Calculated properties

Crystal & System & Functional & Remark & Result \\
\hline
Ge–O rupture in Ge(GeH$_{3}$)$_{2}$(OH)–OGeH$_{3}$ by OH⁻ in aqueous medium (cluster model, native GeOx) & 3 additional explicit water molecules, 1 M etchant, associative mechanism & LC-ωPBE-D3(BJ)/SMD//B3LYP-D4 & this method missed its lab check & G$_{rel}$ of the reactant complex (RC) at 25 °C, with the infinitely separated reactants set to zero 16.8 kJ mol⁻¹; ΔG‡(TS1) vs. separated reactants (Ge–O formation + H transfer, 25 °C) 44.9 kJ mol⁻¹; free energy of the adduct intermediate relative to the isolated reactants at 25 °C 31.3 kJ mol⁻¹; Gibbs free energy of TS2 (Ge–O bond cleavage) relative to the separated reactants at 25 °C 36.4 kJ mol⁻¹; Gibbs free energy of the product complex relative to the separated reactants at 25 °C 18.0 kJ mol⁻¹ \\
Si-C scission of Si(OH)$_{3}$-C$_{2}$H$_{5}$ by HF$_{2}$⁻ in water, modelling a low-k film before or after plasma exposure & 3 additional explicit water molecules, 1 M etchant, associative mechanism & r2SCAN-D4/SMD//B3LYP-D4 & this method missed its lab check & G$_{rel}$ of the reactant complex (RC) at 25 °C, with the infinitely separated reactants set to zero -2.9 kJ mol⁻¹; G$_{rel}$ of the 1st TS (forming Si–F bond, 25 °C, zero at separated reactants) 63.5 kJ mol⁻¹; free energy of the adduct intermediate relative to the isolated reactants at 25 °C 44.6 kJ mol⁻¹; Gibbs free energy of TS2 (Si–C bond cleavage with H transfer) relative to the separated reactants at 25 °C 140.8 kJ mol⁻¹; Gibbs free energy of the product complex relative to the separated reactants at 25 °C -106.8 kJ mol⁻¹ \\
hydrolytic Si–Si scission of SiF$_{3}$-Si(SiH$_{3}$)(GeH$_{3}$)$_{2}$, a cluster model for SiGe, in water & 3 additional explicit water molecules, pure water, associative mechanism & ωB97M-V/SMD//B3LYP-D4 & this method missed its lab check & G$_{rel}$ of the reactant complex (RC) at 25 °C, with the infinitely separated reactants set to zero 24.0 kJ mol⁻¹; ΔG‡(TS1) vs. separated reactants (Si–O formation + H transfer, 25 °C) 55.7 kJ mol⁻¹; free energy of the adduct intermediate relative to the isolated reactants at 25 °C 9.7 kJ mol⁻¹; Gibbs energy at 25 °C of the second activated complex (Si–Si bond scission and 2 hydrogen transfers) taking the separated reactants as zero 73.1 kJ mol⁻¹; Gibbs free energy of the product complex relative to the separated reactants at 25 °C -76.2 kJ mol⁻¹ \\
H$_{3}$O⁺-mediated Si–N hydrolysis in the SiN_x cluster model Si(NH$_{2}$)$_{3}$-NH$_{2}$ in aqueous acid & 1 further explicit water, etchant at 1 mol/L, associative path & LC-ωPBE-D3(BJ)/SMD//B3LYP-D4 & this method missed its lab check; with so few waters the separated reactants lie too high, so the etchant seems too reactive & G$_{rel}$ of the reactant complex (RC) at 25 °C, with the infinitely separated reactants set to zero -53.8 kJ mol⁻¹; G$_{rel}$ of the 1st TS (forming Si–O bond, 25 °C, zero at separated reactants) -26.4 kJ mol⁻¹; Gibbs free energy at 25 °C of adduct intermediate Int1 referenced to the infinitely separated reactants -34.7 kJ mol⁻¹; ΔG(TS2, 2 H transfers) vs. separated reactants at 25 °C -27.6 kJ mol⁻¹; Gibbs free energy of the second intermediate (adduct) relative to the separated reactants at 25 °C -119.2 kJ mol⁻¹; ΔG‡ for Si-N bond cleavage via TS3 measured from the separated reactants at 25 °C -80.8 kJ mol⁻¹ \\
Ge(GeH$_{3}$)$_{2}$(OH)-GeH$_{3}$ germanium cluster model with its Ge-Ge bond oxidized by H$_{2}$O$_{2}$ and F⁻ in aqueous solution & multi-step oxidation pathway, 3 extra explicit waters, 1 mol L⁻¹ pre-associated etchant & PBE0-D3(BJ)/SMD//B3LYP-D4 & this method missed its lab check & G$_{rel}$ of the reactant complex (RC) at 25 °C, with the infinitely separated reactants set to zero 6.7 kJ mol⁻¹; free energy of the adduct intermediate relative to the isolated reactants at 25 °C 74.9 kJ mol⁻¹; G$_{rel}$ of TS2 (Ge–O formation + Ge–Ge scission + O–O scission + H transfer, 25 °C, zero at isolated reactants) 113.3 kJ mol⁻¹; Gibbs free energy of the product complex relative to the separated reactants at 25 °C -336.3 kJ mol⁻¹ \\
the aqueous cleavage of the Ge-H bond of Ge(GeH3)3-H (a cluster model of germanium) by water (helped by NH3) & 3 further explicit waters, etchant at 1 mol/L, direct path with no adduct & ωB97M-V/SMD//B3LYP-D4 & this method missed its lab check & G$_{rel}$ of the reactant complex (RC) at 25 °C, with the infinitely separated reactants set to zero 25.1 kJ mol⁻¹; transition-state Gibbs energy with respect to the separated reactants at 25 °C (Ge-O bond forming, Ge-H bond breaking, hydrogen transfer) 150.2 kJ mol⁻¹; Gibbs free energy of the product complex relative to the separated reactants at 25 °C 29.5 kJ mol⁻¹ \\
the aqueous cleavage of the Al-O bond of AlCl2(H2O)-OAl(OH)2(H2O) (a cluster model of Al2O3) by HF with H3O⁺ & 3 further explicit waters, etchant at 1 mol/L, its parts already together, a path on which the metal first binds the new group & ωB97M-V/SMD//B3LYP-D4 & this method missed its lab check; includes the metal's uptake of water; the metal may hold too few waters; forms with a further bridge, which can be much lower, were left out & G$_{rel}$ of the reactant complex (RC) at 25 °C, with the infinitely separated reactants set to zero -84.5 kJ mol⁻¹; ΔG‡(TS1) vs. separated reactants (Al–F formation + H transfer, 25 °C) -52.0 kJ mol⁻¹; relative Gibbs energy ΔG of the intermediate (bond uncleaved, incoming non-water group bound to the metal, 25 °C, separated reactants as zero) -114.2 kJ mol⁻¹; Gibbs free energy of TS2 (Al–O bond cleavage) relative to the separated reactants at 25 °C -68.5 kJ mol⁻¹; Gibbs free energy of the product complex relative to the separated reactants at 25 °C -79.1 kJ mol⁻¹ \\
combined attack of H$_{3}$PO$_{4}$ and H$_{3}$O⁺ on SiF$_{3}$-OH with Si–O bond breaking in aqueous medium & 1 M pre-complexed etchant, +3 explicit H2O, associative route & ωB97M-V/SMD//B3LYP-D4 & this method missed its lab check & G$_{rel}$ of the reactant complex (RC) at 25 °C, with the infinitely separated reactants set to zero 29.8 kJ mol⁻¹; G$_{rel}$ of the 1st TS (forming Si–O bond, 25 °C, zero at separated reactants) 36.7 kJ mol⁻¹; Gibbs free energy at 25 °C of adduct intermediate Int1 referenced to the infinitely separated reactants 13.7 kJ mol⁻¹; ΔG of TS2 vs. separated reactants (H transfer, 25 °C) 42.6 kJ mol⁻¹; Gibbs free energy of the second intermediate (adduct) relative to the separated reactants at 25 °C 28.6 kJ mol⁻¹; G$_{rel}$ of the 3rd TS (Si–O bond scission with H transfer, T = 25 °C, zero at isolated reactants) 58.3 kJ mol⁻¹ \\
B-O bond-breaking reaction of water with the borosilicate glass model B(OH)$_{2}$-OSi(OH)$_{3}$ in aqueous solution & 6 additional explicit water molecules, pure water, associative mechanism & ωB97M-V/C-PCM//B3LYP-D4 & this method missed its lab check & G$_{rel}$ of the reactant complex (RC) at 25 °C, with the infinitely separated reactants set to zero 5.9 kJ mol⁻¹; G$_{rel}$ of the 1st TS (forming B–O bond, 25 °C, zero at separated reactants) 32.6 kJ mol⁻¹; Gibbs free energy at 25 °C of adduct intermediate Int1 referenced to the infinitely separated reactants 30.2 kJ mol⁻¹; Gibbs free energy of the second intermediate (adduct) relative to the separated reactants at 25 °C 39.4 kJ mol⁻¹; ΔG(separated reactants → H-transfer TS3) at 25 °C 43.9 kJ mol⁻¹; relative Gibbs energy of intermediate 3 (adduct, 25 °C, separated reactants = 0) 43.9 kJ mol⁻¹ \\
the aqueous cleavage of the Ge-Si bond of GeH2(OH)-SiH3 (a cluster model of SiGe) by water (helped by H3PO4) & 3 further explicit waters, etchant at 1 mol/L, direct path with no adduct & PBE0-D3(BJ)/SMD//B3LYP-D4 & this method missed its lab check & G$_{rel}$ of the reactant complex (RC) at 25 °C, with the infinitely separated reactants set to zero 15.7 kJ mol⁻¹; ΔG(separated reactants → TS1) at 25 °C for Ge–Si cleavage with Ge–O formation and H transfer 161.9 kJ mol⁻¹; Gibbs free energy of the intermediate (bond cleaved, new group on the central atom) relative to the separated reactants at 25 °C 151.6 kJ mol⁻¹; ΔG(TS2, 3 H transfers) vs. separated reactants at 25 °C 152.4 kJ mol⁻¹; Gibbs free energy of the product complex relative to the separated reactants at 25 °C 8.9 kJ mol⁻¹ \\
acid hydrolysis of the Ge-Ge bond of GeH$_{2}$(OH)-GeH$_{3}$ with H$_{3}$O⁺ in aqueous solution (germanium cluster model) & 3 extra explicit H2O, [etchant] = 1 M, direct route, no adduct & PBE0-D3(BJ)/SMD//B3LYP-D4 & this method missed its lab check; probably too high, as the hydronium must stay beside the bond & G$_{rel}$ of the reactant complex (RC) at 25 °C, with the infinitely separated reactants set to zero 15.7 kJ mol⁻¹; TS Gibbs energy relative to the separated reactants at 25 °C (Ge-O formation, Ge-Ge rupture, H transfer) 177.7 kJ mol⁻¹; Gibbs free energy of the product complex relative to the separated reactants at 25 °C 26.9 kJ mol⁻¹ \\
the aqueous oxidation of the Al-N bond of AlCl2(H2O)-NH2 (a cluster model of AlN) by H2O2 & 3 further explicit waters, etchant at 1 mol/L, multistep oxidation & PBE0-D3(BJ)/SMD//B3LYP-D4 & this method missed its lab check; includes the metal's uptake of water; the metal may hold too few waters & G$_{rel}$ of the reactant complex (RC) at 25 °C, with the infinitely separated reactants set to zero 3.1 kJ mol⁻¹; ΔG‡(TS1) vs. separated reactants (Al–O formation + H transfer, 25 °C) 52.2 kJ mol⁻¹; relative Gibbs energy ΔG of the intermediate (bond uncleaved, incoming non-water group bound to the metal, 25 °C, separated reactants as zero) 7.6 kJ mol⁻¹; ΔG$_{rel}$(TS2) vs. separated reactants, N-O making, Al-N and O-O breaking, 2 H transfers, 25 °C 148.2 kJ mol⁻¹; Gibbs free energy of the product complex relative to the separated reactants at 25 °C -106.9 kJ mol⁻¹ \\
attack of H$_{3}$PO$_{4}$ on Si(OH)$_{3}$-OTi(OH)$_{3}$ (a cluster representing titanium silicate) that breaks the Si–O bond in water & 3 additional explicit water molecules, 1 M etchant, associative mechanism & ωB97M-V/SMD//B3LYP-D4 & this method missed its lab check; includes the metal's uptake of water; the metal may hold too few waters; forms with a further bridge, which can be much lower, were left out & G$_{rel}$ of the reactant complex (RC) at 25 °C, with the infinitely separated reactants set to zero -20.8 kJ mol⁻¹; G$_{rel}$ of the 1st TS (forming Si–O bond, 25 °C, zero at separated reactants) 17.1 kJ mol⁻¹; free energy of the adduct intermediate relative to the isolated reactants at 25 °C 13.3 kJ mol⁻¹; Gibbs free energy of TS2 (Si–O bond cleavage) relative to the separated reactants at 25 °C 37.9 kJ mol⁻¹; Gibbs free energy of the product complex relative to the separated reactants at 25 °C 0.4 kJ mol⁻¹ \\
reaction of the F⁻ anion with SiH$_{2}$(GeH$_{3}$)–OH (model compound for SiGe) that cleaves the Si–O linkage in water & 3 additional explicit water molecules, 1 M etchant, associative mechanism & DLPNO-CCSD(T)/CBS//B3LYP-D4 plus ωB97M-V/SMD solvation & this method missed its lab check & G$_{rel}$ of the reactant complex (RC) at 25 °C, with the infinitely separated reactants set to zero 22.9 kJ mol⁻¹; free energy of the adduct intermediate relative to the isolated reactants at 25 °C 36.5 kJ mol⁻¹ \\
aqueous cleavage of the B-O bond of B(OH)2-OPO(OH)2 (a cluster model of borophosphosilicate glass) by water (helped by H3PO4) & 3 additional explicit water molecules, 1 M etchant, associative mechanism & ωB97M-V/C-PCM//B3LYP-D4 & this method missed its lab check & G$_{rel}$ of the reactant complex (RC) at 25 °C, with the infinitely separated reactants set to zero -14.0 kJ mol⁻¹ \\
the aqueous cleavage of the Ge-Se bond of GeH2(OH)-SeGeH3 (a cluster model of GeSe) by H3PO4 & 3 further explicit waters, etchant at 1 mol/L, direct path with no adduct & ωB97M-V/C-PCM//B3LYP-D4 & this method missed its lab check & G$_{rel}$ of the reactant complex (RC) at 25 °C, with the infinitely separated reactants set to zero 19.8 kJ mol⁻¹; Gibbs free energy of the product complex relative to the separated reactants at 25 °C 42.2 kJ mol⁻¹ \\
H$_{3}$O⁺-assisted hydrolysis of Si(OH)$_{2}$F–OSi(OH)$_{3}$ (a cluster mimicking SiO$_{2}$) at the Si–O bond in water & 6 additional explicit water molecules, 1 M etchant, associative mechanism & ωB97M-V/C-PCM//B3LYP-D4 & this method missed its lab check; probably too high, as the hydronium must stay beside the bond & G$_{rel}$ of the reactant complex (RC) at 25 °C, with the infinitely separated reactants set to zero 13.1 kJ mol⁻¹; ΔG‡(TS1) vs. separated reactants (Si–O formation + H transfer, 25 °C) 72.0 kJ mol⁻¹; Gibbs free energy at 25 °C of adduct intermediate Int1 referenced to the infinitely separated reactants 53.3 kJ mol⁻¹; ΔG of TS2 vs. separated reactants (H transfer, 25 °C) 63.2 kJ mol⁻¹; Gibbs free energy of the second intermediate (adduct) relative to the separated reactants at 25 °C 60.2 kJ mol⁻¹; ΔG‡ for Si-O bond cleavage via TS3 measured from the separated reactants at 25 °C 60.0 kJ mol⁻¹ \\
wet-etch step in which aqueous OH⁻ breaks the Al-O bond of the Al$_{2}$O$_{3}$ cluster model AlF$_{2}$(H$_{2}$O)-OAl(OH)$_{2}$(H$_{2}$O) & 3 more waters included explicitly, 1 mol dm⁻³ etchant, proceeds by hydrolysis & r2SCAN-D4/SMD//B3LYP-D4 & this method missed its lab check; includes the metal's uptake of water; the metal may hold too few waters; forms with a further bridge, which can be much lower, were left out & G$_{rel}$ of the reactant complex (RC) at 25 °C, with the infinitely separated reactants set to zero -66.4 kJ mol⁻¹ \\
the aqueous cleavage of the Si-O bond of Si(CH2CH2CF3)(CH3)2-OSiH3 (a cluster model of a silylated oxide or low-k film) by HF with H3O⁺ & 3 further explicit waters, etchant at 1 mol/L, its parts already together, direct path with no adduct & r2SCAN-D4/SMD//B3LYP-D4 & this method missed its lab check & G$_{rel}$ of the reactant complex (RC) at 25 °C, with the infinitely separated reactants set to zero 30.6 kJ mol⁻¹; transition-state free energy at 25 °C for silicon–fluorine bond formation, silicon–oxygen bond cleavage and 3 hydrogen transfers, referenced to infinitely separated reactants 87.7 kJ mol⁻¹; Gibbs free energy of the product complex relative to the separated reactants at 25 °C 16.7 kJ mol⁻¹ \\
HF attack in aqueous solution that breaks the Si–Si bond of the silicon model compound SiF$_{3}$-SiF$_{3}$ & 3 additional explicit water molecules, 1 M etchant, associative mechanism & ωB97M-V/C-PCM//B3LYP-D4 & this method missed its lab check & G$_{rel}$ of the reactant complex (RC) at 25 °C, with the infinitely separated reactants set to zero -0.7 kJ mol⁻¹; ΔG‡(TS1) vs. separated reactants (Si–F formation + H transfer, 25 °C) 7.5 kJ mol⁻¹; Gibbs free energy at 25 °C of adduct intermediate Int1 referenced to the infinitely separated reactants -17.6 kJ mol⁻¹; ΔG(separated reactants → Int2) at 25 °C, with the bond cleaved and a new substituent on the central atom 21.0 kJ mol⁻¹; Gibbs free energy of the product complex relative to the separated reactants at 25 °C -123.4 kJ mol⁻¹ \\
the aqueous cleavage of the Ge-O bond of Ge(GeH3)3-OGeH3 (a cluster model of germanium's native oxide) by HF & 3 further explicit waters, etchant at 1 mol/L, associative path & LC-ωPBE-D3(BJ)/SMD//B3LYP-D4 & this method missed its lab check & G$_{rel}$ of the reactant complex (RC) at 25 °C, with the infinitely separated reactants set to zero 10.8 kJ mol⁻¹; free energy of the adduct intermediate relative to the isolated reactants at 25 °C 17.3 kJ mol⁻¹; Gibbs free energy of the product complex relative to the separated reactants at 25 °C 13.3 kJ mol⁻¹ \\
In-As bond oxidation in an aqueous medium with H$_{2}$O$_{2}$ as the oxidizing agent (InAs represented by an In(OH)$_{2}$(H$_{2}$O)-AsH$_{2}$ cluster) & 1 M etchant, +2 explicit H2O, multi-step oxidation & r2SCAN-D4/SMD//B3LYP-D4 & this method missed its lab check; includes the metal's uptake of water; the metal may hold too few waters & G$_{rel}$ of the reactant complex (RC) at 25 °C, with the infinitely separated reactants set to zero -23.9 kJ mol⁻¹; ΔG‡(TS1) vs. separated reactants (In–O formation + H transfer, 25 °C) 11.9 kJ mol⁻¹; relative Gibbs energy ΔG of the intermediate (bond uncleaved, incoming non-water group bound to the metal, 25 °C, separated reactants as zero) -20.7 kJ mol⁻¹; ΔG(isolated reactants → TS2) at 25 °C (As-O formation, In-As and O-O cleavage and H transfer in TS2) 49.4 kJ mol⁻¹; Gibbs free energy of the product complex relative to the separated reactants at 25 °C -273.2 kJ mol⁻¹ \\
Si-Ge bond oxidation in an aqueous medium with H$_{2}$O$_{2}$ as the oxidizing agent (SiGe represented by a SiH$_{2}$(GeH$_{3}$)-GeH$_{3}$ cluster) & no further explicit waters, etchant at 1 mol/L, one-step oxidation & LC-ωPBE-D3(BJ)/SMD//B3LYP-D4 & this method missed its lab check & G$_{rel}$ of the reactant complex (RC) at 25 °C, with the infinitely separated reactants set to zero 26.0 kJ mol⁻¹; Gibbs free energy of the transition state (Si–O and Ge–O formation, Si–Ge and O–O cleavage) relative to the separated reactants at 25 °C 179.6 kJ mol⁻¹; Gibbs free energy of the product complex relative to the separated reactants at 25 °C -401.8 kJ mol⁻¹ \\
HF attack on an In(OH)$_{2}$(H$_{2}$O)-AsH$_{2}$ cluster representing InAs with In–As bond rupture in aqueous medium & 2 additional explicit water molecules, 1 M etchant, pathway in which the metal first binds the incoming group & PBE0-D3(BJ)/SMD//B3LYP-D4 & this method missed its lab check; includes the metal's uptake of water; the metal may hold too few waters & G$_{rel}$ of the reactant complex (RC) at 25 °C, with the infinitely separated reactants set to zero -15.4 kJ mol⁻¹; G$_{rel}$ of the 1st TS (forming In–F bond, 25 °C, zero at separated reactants) 3.0 kJ mol⁻¹; ΔG for forming the first intermediate, with the bond unbroken and a new non-water ligand on the metal, from the separate reactants at 25 °C -37.9 kJ mol⁻¹; ΔG(TS2, 2 H transfers) vs. separated reactants at 25 °C 56.0 kJ mol⁻¹; Gibbs free energy of the second intermediate (bond intact, new non-water ligand on the metal) relative to the separated reactants at 25 °C 32.7 kJ mol⁻¹; ΔG‡ for In-As bond cleavage via TS3 measured from the separated reactants at 25 °C 40.4 kJ mol⁻¹ \\
wet-etch step in which aqueous OH⁻ breaks the Si-Ge bond of the SiGe cluster model Si(OH)$_{2}$F-GeH$_{3}$ & 3 additional explicit water molecules, 1 M etchant, associative mechanism & PBE0-D3(BJ)/SMD//B3LYP-D4 & this method missed its lab check & G$_{rel}$ of the reactant complex (RC) at 25 °C, with the infinitely separated reactants set to zero -25.0 kJ mol⁻¹; G$_{rel}$ of the 1st TS (forming Si–O bond, 25 °C, zero at separated reactants) 29.7 kJ mol⁻¹; Gibbs free energy at 25 °C of adduct intermediate Int1 referenced to the infinitely separated reactants -15.8 kJ mol⁻¹; Gibbs free energy of TS2 (Si–Ge bond cleavage) relative to the separated reactants at 25 °C -10.9 kJ mol⁻¹; ΔG(separated reactants → Int2) at 25 °C, with the bond cleaved and a new substituent on the central atom -44.8 kJ mol⁻¹; ΔG(separated reactants → H-transfer TS3) at 25 °C -30.5 kJ mol⁻¹ \\
oxidation of the Si-Si bond in the silicon cluster model SiF$_{3}$-SiH$_{3}$ by aqueous H$_{2}$O$_{2}$/HF & multi-step oxidation pathway, 3 extra explicit waters, 1 mol L⁻¹ pre-associated etchant & DLPNO-CCSD(T)/CBS//B3LYP-D4 plus ωB97M-V/SMD solvation & this method missed its lab check & G$_{rel}$ of the reactant complex (RC) at 25 °C, with the infinitely separated reactants set to zero 32.9 kJ mol⁻¹; Gibbs free energy of the first transition state (Si-O bond formation and 2 H transfers) relative to the separated reactants at 25 °C 49.4 kJ mol⁻¹; free energy of the adduct intermediate relative to the isolated reactants at 25 °C 43.9 kJ mol⁻¹; Gibbs energy of the second transition state relative to the separated reactants (2 Si-O bonds form, Si-Si breaks, O-O breaks and H transfer, 25 °C) 65.3 kJ/mol; Gibbs free energy of the product complex relative to the separated reactants at 25 °C -554.6 kJ mol⁻¹ \\
aqueous cleavage of the Si-O bond of Si(OH)-O at a bridgehead of the cage Si(OSiH2O)3SiH (a cluster model of SiO2) by water (helped by H3PO4) & 3 additional explicit water molecules, 1 M etchant, associative mechanism & PBE0-D3(BJ)/SMD//B3LYP-D4 & this method missed its lab check & G$_{rel}$ of the reactant complex (RC) at 25 °C, with the infinitely separated reactants set to zero 19.0 kJ mol⁻¹; ΔG‡(TS1) vs. separated reactants (Si–O formation + H transfer, 25 °C) 81.9 kJ mol⁻¹; free energy of the adduct intermediate relative to the isolated reactants at 25 °C 83.2 kJ mol⁻¹; free-energy change from the separated reactants to the second transition state (Si–O bond scission accompanied by hydrogen transfer) at 25 °C 83.6 kJ mol⁻¹; Gibbs free energy of the product complex relative to the separated reactants at 25 °C 20.7 kJ mol⁻¹ \\
the aqueous cleavage of the Sn-O bond of Sn(OH)3-OSn(OH)3 (a cluster model of SnO2) by HF with H3O⁺ & 3 further explicit waters, etchant at 1 mol/L, its parts already together, a path on which the metal first binds the new group & PBE0-D3(BJ)/SMD//B3LYP-D4 & this method missed its lab check; includes the metal's uptake of water; the metal may hold too few waters; forms with a further bridge, which can be much lower, were left out & G$_{rel}$ of the reactant complex (RC) at 25 °C, with the infinitely separated reactants set to zero -94.1 kJ mol⁻¹; Gibbs free energy of the first transition state (Sn-F bond formation and 2 H transfers) relative to the separated reactants at 25 °C -60.6 kJ mol⁻¹; Gibbs free energy of the product complex relative to the separated reactants at 25 °C -107.1 kJ mol⁻¹ \\
the aqueous cleavage of the Si-Br bond of Si(SiH3)3-Br (a cluster model of silicon after a halogen's etch) by HF & 4 further explicit waters, etchant at 1 mol/L, associative path & r2SCAN-D4/SMD//B3LYP-D4 & this method missed its lab check & G$_{rel}$ of the reactant complex (RC) at 25 °C, with the infinitely separated reactants set to zero 33.2 kJ mol⁻¹; free energy of the adduct intermediate relative to the isolated reactants at 25 °C -1.2 kJ mol⁻¹; Gibbs free energy of the product complex relative to the separated reactants at 25 °C -19.3 kJ mol⁻¹ \\
the aqueous oxidation of the Ge-H bond of GeH3-H by H2O2 with HCl & 3 further explicit waters, etchant at 1 mol/L, its parts already together, one-step oxidation & ωB97M-V/SMD//B3LYP-D4 & this method missed its lab check & G$_{rel}$ of the reactant complex (RC) at 25 °C, with the infinitely separated reactants set to zero 23.3 kJ mol⁻¹; Gibbs free energy of the product complex relative to the separated reactants at 25 °C -359.4 kJ mol⁻¹ \\
the aqueous cleavage of the Ge-Ge bond of GeH2(GeH3)-GeH3 (a cluster model of germanium) by water & 2 further explicit waters, in pure water, direct path with no adduct & ωB97M-V/C-PCM//B3LYP-D4 & this method missed its lab check & G$_{rel}$ of the reactant complex (RC) at 25 °C, with the infinitely separated reactants set to zero 37.9 kJ mol⁻¹; relative Gibbs free energy of transition state 1 at 25 °C (Ge–O bond making, Ge–Ge bond breaking and H transfer, separated reactants = 0) 194.2 kJ mol⁻¹; Gibbs free energy of the intermediate (bond cleaved, new group on the central atom) relative to the separated reactants at 25 °C 187.4 kJ mol⁻¹; Gibbs free energy of the product complex relative to the separated reactants at 25 °C 55.8 kJ mol⁻¹ \\
the aqueous cleavage of the Si-N bond of Si(CH3)2(NH2)-NHSiH3 (a cluster model of SiCN) by HO2⁻ (keeping its O-O bond) & 3 further explicit waters, etchant at 1 mol/L, associative path & ωB97M-V/SMD//B3LYP-D4 & this method missed its lab check & G$_{rel}$ of the reactant complex (RC) at 25 °C, with the infinitely separated reactants set to zero 13.4 kJ mol⁻¹; G$_{rel}$ of the 1st TS (forming Si–O bond, 25 °C, zero at separated reactants) 62.9 kJ mol⁻¹; free energy of the adduct intermediate relative to the isolated reactants at 25 °C 51.7 kJ mol⁻¹; free-energy change from the separated reactants to the second transition state (Si–N bond scission accompanied by hydrogen transfer) at 25 °C 77.6 kJ mol⁻¹; Gibbs free energy of the product complex relative to the separated reactants at 25 °C -3.4 kJ mol⁻¹ \\